r2SCAN gives K2Fr4ICl5 (P-3m1, no. 164) (at 6 GPa) an atomic volume of 33.3 Å^3/atom. HSE06 gives MgPb3S4 (C2/m) (+1% biaxial strain in the (001) plane) an atomic volume of 24.8 Å^3/atom.